Computed values

1. YZr5Ti6Ir6 (space group P-1), far pair: r²SCAN d_min(Y–Y) 6.073 Å
2. Ga2Au2YBa7 (space group #139), near configuration: r²SCAN d_min(Y–Y) 3.467 Å